[DFT (r2SCAN)] UB2O6, neutral O vacancy (next to 1 U) in a sheet, 27-atom cell, from the pure elements (remark: doubtful: it includes the strain energy of another functional's geometry): E_f = 3.98 eV
[hybrid DFT (HSE06)] RuPS(001) surface [No. 14], 10.8 Å film: calculated direct gap Eg,dir = 1.072 eV
[mBEEF] 1T-NbS2, antimony incorporated on the niobium sublattice, 1 in 9 (remark: doubtful: it includes the strain energy of another functional's geometry): substitution energy = 2.43 eV
[optPBE-vdW] YbFe2(10-10) surface [No. 194], 4.3 Å film: work function = 3.11 eV
[DFT (r2SCAN)] Fe2AlGe [No. 221], arsenic incorporated on the germanium sublattice (site 1 of 2), 1 in 8: unit-cell parameter a = 5.676 Å, average distance from the dopant site to its 8 nearest neighbors = 2.382 Å, ΔV/V (per-atom volumes) = 0.090 %
[TASK] Y6IrO12 [No. 148], neutral oxygen self-interstitial, 38-atom cell: total spin moment per cell = 6 Bohr magnetons, largest on-site spin moment = 1.730 Bohr magnetons
[hybrid DFT (HSE06)] Cu2B2S3Se [No. 5], mercury incorporated on the copper sublattice, 1 in 8: calculated largest eigenvalue gap in the neighborhood of the Fermi level = 1.831 eV, calculated gap between the highest occupied and lowest unoccupied levels = 0.000 eV
[DFT-PBEsol] CdHgTe2(001) surface [No. 62], 12.0 Å film: surface formation energy = 0.28 J/m²
[hybrid DFT (HSE06)] Pt13Ag3 [No. 38], zinc incorporated on the silver sublattice (next to 1 Ag and 11 Pt), 1 in 6: density of states N(E) averaged over approximately EF ± 0.4 eV = 0.803 states/eV per atom
[DFT (LDA)] Cd2P2O7 [No. 2], neutral lithium in an interstitial position, 44-atom cell, from the pure elements (remark: doubtful: it includes the strain energy of another functional's geometry): E_f = -0.98 eV
[HISS] Bi2STeI2, neutral Bi vacancy (next to 3 I, 2 S and 1 Te) in a sheet, 36-atom cell (remark: doubtful): ionization potential (IP) = 6.42 eV
[DFT-PBEsol] Fe3Co4 [No. 69]: density of states N(E) averaged over approximately EF ± 0.4 eV = 1.088 states/eV per atom, spin polarisation of the electronic states near the Fermi level = -20.06 %, largest on-site spin moment = 2.483 Bohr magnetons
[DFT (r2SCAN)] Ga4Al5InP4Sb6 [Cm]: ΔHf = -0.31 eV per atom
[r2SCAN+SOC] MgPt2Al(110) surface [No. 123], 8.2 Å film: work function = 4.51 eV
[HSE06@PBE] KCNS, (010) film, about 13 Å thick, with Se for the outermost S: ionization potential (IP) = 6.55 eV
[hybrid DFT (HSE06)] Pd2AsSe(001) surface [No. 14], 11.4 Å film: density of states N(E) averaged over approximately EF ± 0.2 eV = 0.324 states/eV per atom